[HSE] Ca3Pd2As4 (C2/m), (001) surface, 16.1 Å film (remark: doubtful: it includes the strain energy of another functional's geometry): E_surf = 0.78 J m-2
[GGA-PBEsol] IrRhZn4Si2 (No. 187), (11-20) surface, 8.1 Å film (remark: doubtful: the cells may differ in a second way, such as a distortion that only some of them made, so their differences needn't come from the stated change): E_surf = 1.61 J m-2
[SevenNet-0 (machine-learned potential)] PtPdTe2Se2 (No. 7), (010) surface, 6.5 Å film: E_surf = 0.07 J m-2
[GGA-PBEsol] ordered RbCl0.8I0.2 (No. 12), (100) surface, 20.5 Å film: E_surf = 0.24 J m-2
[GGA-PBEsol] beryllium monoxide (BeO) (No. 176), (0001) surface, 8.3 Å film: E_surf = 1.30 J m-2
[r²SCAN] TiW6 (No. 148), (11-20) surface, 17.6 Å film: E_surf = 3.73 J m-2
[r²SCAN] VHf3NbC5 (No. 44), (010) surface, 9.0 Å film: E_surf = 1.56 J m-2
[r²SCAN] LaRhNiSi2 (No. 129), (100) surface, 6.1 Å film: E_surf = 1.69 J m-2
[HSE] Ni5Ge (No. 65), (100) surface, 3.5 Å film (remark: doubtful: it includes the strain energy of another functional's geometry): E_surf = 1.58 J m-2
[r²SCAN] RhCoAl2 (No. 225), (110) surface, 4.1 Å film: E_surf = 2.30 J m-2
[optB88-vdW] InGa3N3As (No. 8), (010) surface, 7.0 Å film (remark: doubtful: it includes the strain energy of another functional's geometry): E_surf = 0.60 J m-2
[r2SCAN+rVV10+SOC] Pb4CdS3Se2 (No. 160), (11-20) surface, 8.3 Å film (remark: doubtful: it includes the strain energy of another functional's geometry): E_surf = 0.39 J m-2